Simulation summary

## monoclinic Mg2HfTiP3N in C2/m
MACE-MPA-0 (machine-learned potential) results
remark: doubtful: the cell and its end members may not have kept one structure
alloy formation enthalpy from the P-1 parent compounds Mg2HfTiN4 and Mg2HfTiP4: 238.4 meV per atom

## triclinic Mg4Hf2Ti2P3N5 in P1
DFT (r2SCAN) results
remark: doubtful: the cell and its end members may not have kept one structure
alloy formation enthalpy from the P-1 parent compounds Mg2HfTiN4 and Mg2HfTiP4: 260.9 meV per atom